formula & space group & method & remark & calculated energy band gap [eV] & lab value \\
\hline
Zn$_3$CaNa$_2$As$_4$ & Cm, #8 & HSE & - & 0.00 & - \\
Zr$_3$UN$_4$ & R$\bar{3}$m, #166 & r²SCAN & - & 0.00 & - \\
Ir$_2$BaSe$_4$ & P2/m, #10 & HSE & - & 1.70 & - \\
InPt$_4$Tm & F$\bar{4}$3m, #216 & r²SCAN & 4f levels left out & 0.00 & - \\
KScGeS4 & P21 & r2SCAN+rVV10 & - & 2.32 & - \\
Cu$_2$CaS$_2$ & Pnnm, #58 & HSE & - & 1.60 & - \\
CuTeCl & P4$_1$22, #91 & HSE & - & 1.76 & CuTeCl (I41/amd): optical gap 1.4 eV (single crystal, 298 K, spectral reflectance) \\
CuLiK$_2$Te$_2$ & Ibam, #72 & GGA-PBE & - & 1.35 & - \\